First-principles data

DFT-r2SCAN gives FeCo2Be in P4/mmm a bulk modulus K of 187 GPa.
DFT-r2SCAN gives B4DyFe in P2/m a ρ_calc of 7.59 g/cm^3, a ΔE vs. competing phases of -30 meV/atom and a D(EF) of 0.18 per eV per atom.